{"formula": "DyAl2Si", "sg": "Cmcm", "xc": "r2SCAN meta-GGA", "shear modulus [GPa]": 54, "Young's modulus [GPa]": 135}